Calculated properties

diamond cubic Si (Fd-3m), Se on Si's site next to Se on Si's site, net spin 0 μB at charge +2 and 1 μB at charge +1 by DD-r2SCAN → (1+/2+) level relative to the valence band maximum 0.69 eV, (1+/2+) level's depth below the conduction band minimum 0.46 eV
amorphous Ga2O3, O atom (bonded to 3 Ga; 2.53 Å from the defect) at interstitial H (charge +1; as a hydroxyl; nearest metals Ga at 2.3 Å, Ga at 2.3 Å, Ga at 2.8 Å, Ga at 2.8 Å and Ga at 3.2 Å) by LAK on r2SCAN geometries (remark: such values missed their lab check; a learned potential made the glass) → ¹⁷O NMR quadrupolar coupling parameter C_Q 6.30 MHz
amorphous HfO2 with 6.7 OH per nm², reaction O-[C3H9Si]* + HfCpCl3 → O-Hf(C5H5)Cl2* + [C3H9Si]Cl (HfCpCl3 = trichloro(cyclopentadienyl)hafnium) at a full inhibitor layer of (dimethylamino)trimethylsilane (bound by SiMe3(NMe2) + H* → SiC3H9* + C2H7N; 2.5 per nm²), less one molecule per cell,, 1.19 nm² cell, gas at 10 Pa by transition-state theory on r2SCAN+rVV10 (remark: not checked against measurements; one patch of a glass that a learned potential made; with estimated vibrations) → log10 of the first-order pre-exponential factor for reaction of the adsorbed species in s⁻¹ at 250 °C 13.1, log10 of the forward rate constant from the adsorbed state (s⁻¹) at 250 °C -9.0
cubic nickel disilicide (NiSi2) (Fm-3m), off-center Cl_Si by RPBE + defect scattering theory (remark: not checked against measurements; the real crystal may never be dilute in its defects) → Δρ0/c in the dilute limit 22.3 μΩ cm per at.%
monoclinic indium gallium zinc oxide (InGaZnO4) (P2/m), oxygen-site vacancy neighboring interstitial hydrogen (V_O–H_i), Ga and Zn ordered in rows, charge +1, Cs symmetry, local vibrational mode: the 2nd highest of 3 by RPBE at r2SCAN's lattice → harmonic vibrational frequency (84-site supercell, single k-point) 860 1/cm
tetragonal Ge2Ni2Y (I4/mmm) by r2SCAN meta-GGA (remark: not checked against measurements) → aa component of the squared intraband plasma frequency, (ħω_p,aa)² 19.6 eV², (ħω_p,c)² 32.0 eV²
gas-phase reaction SiH2I2 + H2O → SiH2I(OH) + HI by transition-state theory on ωB97M(2)//PBE0-D3(BJ) (remark: not checked against measurements; the barrier from the reactants' complex may be much higher) → log10 of the reaction frequency per molecule (s⁻¹) in 100 Pa of co-reactant at 200 °C -2.9, log10 of the reaction frequency per molecule (s⁻¹) in 100 Pa of co-reactant at 300 °C -2.0, log10 of the reaction frequency per molecule (s⁻¹) in 100 Pa of co-reactant at 400 °C -1.3
reaction Al(C2H5)(MeCp)* → Al(MeCp)* + C2H5* on Al/Sc-terminated Al3Sc(111) by optB88-vdW//rev-vdW-DF2 (remark: the same calculation in rev-vdW-DF2 missed its lab check) → ETS − EIS, with the adsorbed reactant as initial state 0.66 eV
La,Ga-codoped polar orthorhombic (Pca2_1) Hf0.5Zr0.5O2 with La on 3.12% and Ga on 3.12% of the cation sites and compensating vacancies on 1.56% of the O sites, fully relaxed, one Hf15Zr15LaGaO63 special quasirandom structure (SQS), single-domain, x_1 along the long axis and x_3 along P, with P referenced to fluorite by GGA-PBEsol (remark: not checked against measurements) → stiffness tensor element c11 349 GPa, stiffness tensor element c22 343 GPa, stiffness tensor element c33 340 GPa, stiffness tensor element c23 111 GPa, stiffness tensor element c13 104 GPa, stiffness tensor element c12 135 GPa
OH-terminated amorphous TiO2 (4.1 OH nm⁻²), reaction O-H* + HfCp(OMe)3 → O-Hf(C5H5)(OMe)2* + MeOH (HfCp(OMe)3 = (cyclopentadienyl)trimethoxohafnium), A = 1.46 nm², P = 10 Pa by transition-state theory on r2SCAN+rVV10 (remark: this method missed its lab check on sticking probabilities; one patch of a glass that a learned potential made; with estimated vibrations) → Arrhenius Ea of the reaction from the adsorbed state at 250 °C 0.29 eV, log10 of the first-order pre-exponential factor for reaction of the adsorbed species in s⁻¹ at 250 °C 12.7, log10 of the forward rate constant from the adsorbed state (s⁻¹) at 250 °C 9.9, log10(k_rev/s⁻¹) at 250 °C 8.1, log10 of the reaction probability at 250 °C 0.0
aqueous cleavage of the Si-O bond of Si(CH2SiH3)(OH)2-OSiH3 (a cluster model of a low-k film or a silane's monolayer) by OH⁻, explicit solvation by 3 further H2O, 1 mol dm⁻³ etchant, by an associative mechanism by LC-ωPBE-D3(BJ)/SMD//B3LYP-D4 (remark: this method missed its lab check; the change with temperature is unreliable) → log10(k_Eyring/s⁻¹) per bond at 80 °C with 1 mol/L etchant 2.3
2H-MoS2 (P63/mmc), interstitial Ni by DD-RSH-CAM (remark: a lower state may be missing; less sure for a partly filled d or f shell; a charge may not be stable; this method missed its lab check) → (1+/2+) level relative to the valence band maximum 0.98 eV, (1+/2+) level's depth below the conduction band minimum 0.49 eV, (0/1+) level relative to the valence band maximum 1.17 eV, (0/1+) level's depth below the conduction band minimum 0.30 eV
the gas-phase dissociation TMDSO → (CH3)2SiHOSiH(CH2)CH3 + H, parent molecule: 1,1,3,3-tetramethyldisiloxane by CCSD(T)//ωB97X-D3(BJ) (remark: not checked against measurements) → bond dissociation energy (BDE) at 0 K 4.31 eV
the second intermediate in the aqueous cleavage of the Si-N bond of Si(NH2)(OH)2-NHSiH3 (a cluster model of silicon nitride) by OH⁻, 3 further explicit waters, etchant at 1 mol/L, associative path; at this point: adduct by ωB97M-V/SMD//B3LYP-D4 → bond order (Wiberg) of the Si–N linkage to the departing fragment 0.69, intrinsic atomic orbital (IAO) charge on the Si center 1.80 e, IAO charge on the leaving N -1.18 e
gas-phase reaction Ga(CF3)3 → Ga(CF3)2 + CF3 by CCSD(T)//PBE0-D3(BJ) (remark: not checked against measurements) → reaction enthalpy for bond cleavage at 298 K 292.5 kJ mol⁻¹
gaseous CH2SH, name: sulfanylmethyl radical by ωB97X-D3(BJ) → sum of Hirshfeld atomic charges in the CH2 group -0.06 e, sum of Hirshfeld atomic charges in the SH group 0.06 e, sum of Hirshfeld atomic spin populations over the CH2 group 0.73, sum of Hirshfeld atomic spin populations over the SH group 0.27